Computed values

DFT (r2SCAN) gives Sr3CdTa2O9 (C2) an electron density of states mass of 2.9 m_e, an effective density of conduction states at 300 K of 1.2e+20 per cm³, a distance to the next conduction band of 0.12 eV, a hole mass of 2.1 m_e, a hole density of states mass of 8.5 m_e and an effective density of valence states at 300 K of 6.2e+20 per cm³.
DFT (r2SCAN) predicts that YAgMgF6 (P4_2nm) has an electron density of states mass of 0.61 m_e, an effective density of conduction states at 300 K of 1.2e+19 per cm³, a distance to the next conduction band of 1.11 eV, a hole mass of 5.0 m_e, a hole density of states mass of 22 m_e and an effective density of valence states at 300 K of 2.6e+21 per cm³.
DFT (r2SCAN) gives Dy4GaSbS9 (Aea2) an electron density of states mass of 3.3 m_e, an effective density of conduction states at 300 K of 1.5e+20 per cm³, a distance to the next conduction band of 0.00 eV, a hole mass of 2.5 m_e, a hole density of states mass of 4.8 m_e and an effective density of valence states at 300 K of 2.7e+20 per cm³.
DFT (r2SCAN) gives RbLi(NO3)2 (C2/c) an electron density of states mass of 5.5 m_e, an effective density of conduction states at 300 K of 3.2e+20 per cm³, a distance to the next conduction band of 0.19 eV, a hole mass of 34 m_e, a hole density of states mass of 23 m_e and an effective density of valence states at 300 K of 2.7e+21 per cm³.
DFT (r2SCAN) gives Li2BeCl4 (Pnma) an electron density of states mass of 0.50 m_e, an effective density of conduction states at 300 K of 9e+18 per cm³, a distance to the next conduction band of 0.53 eV, a hole mass of 2.9 m_e, a hole density of states mass of 2.6 m_e and an effective density of valence states at 300 K of 1.1e+20 per cm³.
DFT (r2SCAN) gives La3AsO3 (R-3) an electron density of states mass of 0.58 m_e, an effective density of conduction states at 300 K of 1.1e+19 per cm³, a distance to the next conduction band of 0.63 eV, a hole mass of 2.6 m_e, a hole density of states mass of 7.1 m_e and an effective density of valence states at 300 K of 4.8e+20 per cm³.
DFT (r2SCAN) predicts that KBiMo2O8 (P-3m1) has an electron density of states mass of 4.0 m_e, an effective density of conduction states at 300 K of 2e+20 per cm³, a distance to the next conduction band of 0.00 eV, a hole mass of 3.0 m_e, a hole density of states mass of 4.9 m_e and an effective density of valence states at 300 K of 2.7e+20 per cm³.
r²SCAN+rVV10 gives Ca6AsP2Br3 (C2/m) an electron density of states mass of 1.2 m_e, an effective density of conduction states at 300 K of 3.1e+19 per cm³, a distance to the next conduction band of 0.54 eV, a hole mass of 2.0 m_e, a hole density of states mass of 2.9 m_e and an effective density of valence states at 300 K of 1.2e+20 per cm³.